ωB97M-V//r2SCAN+rVV10 gives an inhibitor layer of butanethiol (bound by BuSH + OH* → C4H9S* + H2O) on OH-terminated monoclinic HfO2(-111) (2.3 terminal and 2.3 bridging OH nm⁻²) (supercell area of 1.31 nm²) (remark: r2SCAN+rVV10 missed its lab check on layers' densities and losses; the full layer is unfavourable at 200 °C and 100 Pa) a saturation coverage, until sites run out or further molecules gain over 0.7 eV less than the first of 3.8 molecules per nm².